DFT results

Si dangling bond (backed by two Si and one O) with As in place of the Si near the interface of SiO2 on Si0.75Ge0.25(001) strained to Si, 0.8 Å deep in Si0.75Ge0.25, measured from interface 2
functional: HSE06
remark: one site in one model; this method missed its lab check
isotropic hyperfine coupling constant A_iso of the 75As nucleus with the most spin density, charge state -1: 43.2 MHz